Computed values

Task: estimate the PBEsol result for the (11-20) surface of Hf2Zr2CN3 [P-3m1] (4.7 Å film).
Answer: mean nearest-neighbour distance 2.112 Å, z_max − z_min of the slab's atomic positions 3.096 Å and minimum interatomic distance 2.050 Å

Task: estimate the PBEsol result for a BrF6K(11-20) slab [R-3, #148] (t_film = 11.3 Å).
Answer: CBM depth below vacuum 4.84 eV

Task: estimate the PBEsol result for a Hf2N3Nb(001) slab [Immm, #71] (t_film = 19.0 Å).
Answer: vacuum work function 3.63 eV

Q: What does LDA give for Se8Sn3Zr [P-3m1, #164] (remark: doubtful: it includes the strain energy of another functional's geometry)?
A: The heat of formation is -0.54 eV/atom.

Experiment gives bulk AgGaS2 (I-42d) a band gap of 2.73 eV (direct).
Task: estimate the HSE06@PBE result for a chalcopyrite AgGaS2(110) slab [I-42d, #122] (t_film = 6.1 Å).
Answer: theoretical minimum vertical band gap 2.939 eV

Task: estimate the LDA result for MgSiAsP [I212121].
Answer: heat of formation -0.34 eV/atom

Task: estimate the PBEsol result for Fe3Ni2 [R-3m, #166].
Answer: length of lattice vector a 3.972 Å, lattice parameter c 12.10 Å, theoretical density 8.584 g cm⁻³, mean nearest-neighbour distance 2.398 Å and minimum interatomic distance 2.384 Å

Task: estimate the PBEsol result for a (0001) film of Ag (about 7 Å thick, with Co for the outermost Ag).
Answer: magnetic moment 1.24 μB/atom

Task: estimate the PBEsol0 result for a Mg2O3Zn(001) slab [Immm, #71] (t_film = 9.1 Å).
Answer: ionization potential (IP) 5.73 eV

Task: estimate the PBE+D3(BJ) result for As substituting for Se in trigonal Se [P3121] (1 in 27).
Answer: ΔE_sub 0.24 eV

Task: estimate the PBEsol result for Cu on the Zn site (site 4 of 5) in MgO6Zn5 [P3m1, #156] (1 in every 15 substituted).
Answer: net μ_spin per cell 0.999 μB and largest single-site spin moment (m_max) 0.556 μB

Q: What does PBE give for a Ni6Pt(100) slab [C2/m, #12] (t_film = 10.0 Å)?
A: The vacuum work function is 4.22 eV.

Q: What does r2SCAN give for an AlAsGaN(11-20) slab [R3m, #160] (t_film = 7.1 Å)?
A: The mean nearest-neighbour distance is 2.001 Å, the z_max − z_min of the slab's atomic positions is 6.575 Å and the minimum interatomic distance is 1.808 Å.

Task: estimate the LDA result for a 2D form of SeTeZr [P3m1, #156] (2 monolayers).
Answer: cleavage energy 0.26 J/m²

Q: What does rVV10 give for a neutral Ga vacancy in ordered Ga0.5Al0.5Ni [Fm-3m, #225] (32-atom host supercell)?
A: The electronic density of states near the Fermi level (within about 0.4 eV) is 0.491 states/eV per atom.

Q: What does r2SCAN+rVV10 give for a sheet of r-BN [R3m] (3 layers)?
A: The effective mass of electrons is 0.48 m_0.

Q: What does PBEsol give for ordered Ge0.5Si0.5O2 [P2_1/c, #14]?
A: The length of lattice vector a is 5.133 Å, the b lattice parameter is 4.333 Å and the lattice parameter c is 5.135 Å.

Task: estimate the LDA result for ordered Cd0.8Hg0.2S [Cm, #8].
Answer: theoretical largest E_g near the Fermi energy 0.240 eV and theoretical energy separation between the highest filled and lowest empty states 0.240 eV

Experimentally, AsFe2 (P4/nmm) has a = 3.634, c = 5.985 Å (Cu2Sb type).
Q: What does PBE give for Cu2Sb-type AsFe2?
A: The length of lattice vector a is 3.670 Å and the lattice parameter c is 5.784 Å.

Task: estimate the PBEsol result for Sc2AlN3 [Immm].
Answer: length of lattice vector a 3.061 Å, b lattice parameter 4.419 Å and lattice parameter c 9.157 Å

As measured, O2Si (amorphous, fused silica) has a band gap of 9.0 eV (298 K).
Q: What does PBE0@PBE give for O2Si [C222_1, #20]?
A: The theoretical band-gap energy is 8.29 eV.

Q: What does B3LYP give for O3-NaCoO2 [R-3m]?
A: The theoretical band-gap energy is 4.21 eV.

Q: What does r2SCAN give for an AuNiSn8(010) slab [C222, #21] (t_film = 22.8 Å) (remark: doubtful)?
A: The electronic density of states near the Fermi level (within about 0.2 eV) is 0.404 states/eV per atom.

Task: estimate the PBEsol result for a neutral Al vacancy in Al4C4Th [I4/m, #87] (27-atom host supercell).
Answer: electronic density of states near the Fermi level (within about 0.4 eV) 0.403 states/eV per atom

Task: estimate the PBE0 result for ordered Hf0.25Zr0.5Ti0.25O2 [Cmmm, #65].
Answer: theoretical largest E_g near the Fermi energy 4.960 eV and theoretical energy separation between the highest filled and lowest empty states 4.960 eV

In the lab, undoped AsSe3Tl3 (R3m) shows a band gap of 1.3 eV.
Q: What does PBE give for Ge on the Tl site in AsSe3Tl3 [R3m, #160] (1 in every 12 substituted)?
A: The theoretical largest E_g near the Fermi energy is 0.744 eV and the theoretical energy separation between the highest filled and lowest empty states is 0.000 eV.

Task: estimate the PBEsol result for Se on the N site (next to 3 Si) in ordered Ge1.5Si1.5N4 [R3, #146] (1 in every 16 substituted).
Answer: length of lattice vector a 9.643 Å, lattice parameter c 5.800 Å, doped-site bond distance d_avg, averaged over the 3 nearest neighbours 2.292 Å and change in average atomic volume 6.510 %

Experiment gives AgCl (Fm-3m) an ionisation energy of 6 eV (photoemission threshold).
Q: What does LDA give for the (001) surface of rock-salt AgCl [Fm-3m] (16.3 Å film)?
A: The ionization potential (IP) is 5.62 eV.

Q: What does HSE06@PBE give for an ordered Sn0.5Ge0.5O2(010) slab [Cmmm, #65] (t_film = 9.8 Å)?
A: The ionization potential (IP) is 8.51 eV.

Q: What does LDA give for the (001) surface of Fe2Ni3 [Immm] (12.6 Å film)?
A: The magnetic moment is 1.47 μB/atom.

Task: estimate the PBE result for an AlAs2B3P2(010) slab [Cm, #8] (t_film = 6.8 Å) (remark: doubtful: it includes the strain energy of another functional's geometry).
Answer: E_surf 0.84 J/m²

Task: estimate the PBEsol result for Bi substituting for S in WMoSSe3 [P3m1] (1 in 4) (remark: doubtful: it includes the strain energy of another functional's geometry).
Answer: ΔE_sub 2.42 eV